Simulation summary

Within r2SCAN, hexagonal RbAgTe in P-6m2 is found to have a density of 5.103 g/cm³, a mean distance to the nearest neighbour of 3.118 Å, a lattice constant a of 4.799 Å, a lattice constant c of 5.237 Å and a mean distance from the Rb site to its 12 nearest neighbours of 3.812 Å.
tetragonal BaRuSb in P4/nmm was studied in WC, where its density of states within about 0.2 eV of the Fermi level equals 0.786 states/eV per atom.
Within HSE06, tetragonal TiCuAl<sub>3</sub> in I4mm is found to have an elastic constant C44 of 88.95 GPa, a Poisson's ratio (Hill average) of 0.310, a longitudinal speed of sound in a polycrystal of 6.388 km/s, a transverse speed of sound in a polycrystal of 3.354 km/s and an elastic Debye temperature of 453.0 K.
rhombohedral CsKPdH<sub>2</sub> in R3m was studied in AM05, where its volume equals 29.1 Å³/atom.
tetragonal AgAu in P4/nmm was studied in LAK, where its volume equals 19.3 Å³/atom.
Within HSE06, tetragonal BaLu<sub>2</sub>ZnSe<sub>5</sub> in I4/mcm is found to have a theoretical band gap of 1.43 eV.
Within HSE12s, trigonal indium(I) selenide in P-3m1 is found to have a theoretical band gap of 0.00 eV.
rhombohedral arsenic triselenide in R-3m (+3.6% biaxial strain in the (0001) plane, other dimensions held) was studied in optPBE-vdW, where its energy relative to the unstrained cell equals 22.13 meV/atom and its mean in-plane stress, positive in tension equals 3.796 GPa.